Calculated properties

At the r²SCAN level, the Hf3Pt3CuInSn2(100) surface [Imm2] shows a work function of 4.37 eV.